{"compound": "Ca7RhN6", "space_group": "Ibam", "method": "r²SCAN", "magnetization M [Bohr magnetons per atom]": 0.00}